Formula	Space group	Case	Method	Remark	Result	experiment
FeCoNi	Imm2, no. 44	-	SevenNet-0 (machine-learned potential)	without LO-TO splitting	highest phonon wavenumber at q = 0 (without LO–TO splitting) 218 cm-1	-
Sc3PO7	R3m	-	GGA-PBEsol	doubtful	conduction-band effective mass 4.63 m_0	-
InAlSSe	Pm, no. 6	-	PBE+D3(BJ)	-	theoretical density 4.162 g/cm^3; average nearest-neighbour interatomic distance 2.477 Å; lattice parameter a 6.568 Å; b lattice parameter 3.795 Å; lattice parameter c 16.19 Å; β (conventional cell) 90.06 °	-
SnSi2Ge3	P3m1, no. 156	-	LDA	-	B_0 73 GPa	-
ordered CdSe0.5Te0.5	P3m1, no. 156	(11-20) slab, 9.1 Å slab	GGA-PBE	-	electron affinity χ 4.11 eV	-
CuPt-ordered In0.5Ga0.5Sb	R3m, no. 160	(11-20) slab, 11.2 Å slab	SevenNet-l3i5 (machine-learned potential)	-	γ_surf 0.31 J m⁻²	-
MnCoP	Pnma, no. 62	(010) slab, 6.8 Å slab	PW91	doubtful: it includes the strain energy of another functional's geometry	γ_surf 2.13 J m⁻²	-
L21 VCo2Sn	-	-	GGA-PBEsol	-	lattice parameter a 5.935 Å; theoretical density 9.134 g/cm^3; average nearest-neighbour interatomic distance 2.570 Å; average distance between V and its 8 nearest neighbours 2.570 Å	a = 5.96 Å (L2_1 Heusler)
CoPd3Si8	Pmmm, no. 47	-	GGA-PBEsol	-	cell volume per atom 14.8 A^3/atom	-
GaAl5P3As3	P3m1, no. 156	S_As (site 1 of 3), doped with 8.33% sulfur	r²SCAN	-	lattice parameter a 3.933 Å; lattice parameter c 19.21 Å; average of the 4 shortest interatomic distances from the doping site 2.443 Å; per-atom volume change ΔV/V_0 -0.811 %	-
YSc2AlN4	P2/m, no. 10	-	GGA-PBE	-	calculated energy band gap 0.31 eV	-
Li3Cl2I	I4/mmm, no. 139	-	HSEsol	-	calculated E_g^dir 5.860 eV	-
TaMoN2	P-3m1, no. 164	neutral V_Ta, calculated in a cell of 36 atoms	LDA	-	density of states within about 0.4 eV of the Fermi energy 0.311 states/eV per atom	-
TiMoCo	Ima2, no. 46	(010) slab, 5.8 Å slab	LDA	-	density of states within about 0.2 eV of the Fermi energy 1.541 states/eV per atom	-
Al3PAsSb	P3m1	(11-20) surface, 6.2 Å film	HSE06+D3(BJ)	-	IP 5.56 eV	-
HfTiN2	P4/mmm	(110) surface, 8.7 Å film	PET-OMat-S (machine-learned potential)	-	γ_surf 1.08 J m⁻²	-
PtPdGeSi	P21/m, no. 11	(010) slab, 3.6 Å slab	r²SCAN	-	electron work function 4.87 eV	-
Al2NP	P3m1, no. 156	Si_Al (4-fold site), 1 in every 18, with -2% equibiaxial strain parallel to (0001) in the ordered crystal's frame	GGA-PBEsol	-	lattice parameter a 3.390 Å; lattice parameter c 5.822 Å; mean dopant–nearest-neighbour distance 1.804 Å; per-atom volume change ΔV/V_0 0.040 %	-
β-NaFeO2-type MgSiN2	-	(010) slab, 6.5 Å slab	HSE06@PBE	-	electron affinity χ 2.43 eV	-
Ag2In5	C2/m	(001) surface, 21.3 Å film	GGA-PBEsol	-	electron work function 3.96 eV	-
α-cristobalite-like CO2	-	(001) slab, 8.5 Å slab	GGA-PBE	-	γ_surf -0.74 J m⁻²	-
Mg3ICl5	P31m, no. 157	two-dimensional crystal, 2L	rev-vdW-DF2	-	electron affinity χ 2.61 eV	-
ordered Ge0.75Si0.25O2	C2/m, no. 12	Bi_Ge (site 1 of 2), sublattice concentration 1/9	GGA-PBEsol	-	lattice parameter a 8.869 Å; b lattice parameter 5.799 Å; lattice parameter c 4.448 Å; average of the 6 shortest interatomic distances from the doping site 2.133 Å; per-atom volume change ΔV/V_0 4.902 %	-
triclinic CaGe2O5	-	neutral V_O (site 2 of 5), relative to the pure elements, supercell of 32 atoms	MACE-MPA-0 (machine-learned potential)	doubtful	formation enthalpy 3.74 eV	-
NbTiO4	I-4m2, no. 119	(100) slab, 7.8 Å slab	GGA-PBEsol	-	electron work function 3.83 eV	-
In2Ga2As3Sb	Cm, no. 8	-	r²SCAN+rVV10	-	calculated energy band gap 0.00 eV	-
Ga2Al2As3Sb	R3m, no. 160	-	GGA-PBEsol	-	B_0 65 GPa	-
LiFeN	P63mc, no. 186	(11-20) slab, 5.9 Å slab	PW91	doubtful	electron work function 2.91 eV	-
NbWS2Se2	P-6m2, no. 187	Sb_S, doped with 25% antimony	PBE+D3(BJ)	-	density of states within about 0.4 eV of the Fermi energy 0.375 states/eV per atom	-
Ga5NP3As	Imm2, no. 44	(100) slab, 3.8 Å slab	r²SCAN+D4	-	γ_surf 0.77 J m⁻²	-
CoCu	P-6m2, no. 187	(11-20) slab, 8.6 Å slab	GGA-PBEsol	-	γ_surf 2.29 J m⁻²	-
cuprite (Cu2O)	-	Mg_Cu, doped with 25% magnesium	r²SCAN	doubtful	net μ_spin per cell 0.146 Bohr magnetons; maximum site-projected spin moment 0.010 Bohr magnetons	-